Computed values

* low-density amorphous structure of InGaZnO4 at 5.24 grams per cubic centimetre, O atom (neighbours Zn at 1.90 Å (which has 3 O), Zn at 1.90 Å (3 O), Zn at 1.95 Å (4 O); 2.81 Å from the defect) at an O vacancy holding one H (charge +1; as H on metal; the missing O was bonded to 1 In and 2 Zn; nearest metals In at 1.9 Å, Zn at 2.2 Å, Zn at 2.3 Å, Zn at 3.3 Å and In at 4.1 Å): DFT (r2SCAN) (remark: not checked against measurements; a learned potential made the glass; includes a lasting rearrangement of the glass; without the cell's charged background, about 0.2 eV higher per unit of positive charge; with the core hole its sign may differ) initial-state O 1s binding-energy shift (relative to its element's mean in the defect-free film) -0.25 eV, initial-state O 1s binding-energy shift (relative to the same atom without the defect) 0.42 eV